TiSi3O8 (P3m1)
functional: BEEF-vdW
remark: doubtful: it includes the strain energy of another functional's geometry
mixing enthalpy with respect to P63/mmc SiO2 and P63/mmc TiO2: 26.32 meV atom⁻¹

Ti3SiO8 (P3m1)
functional: LAK
remark: doubtful: it includes the strain energy of another functional's geometry
mixing enthalpy with respect to P63/mmc SiO2 and P63/mmc TiO2: 17.34 meV atom⁻¹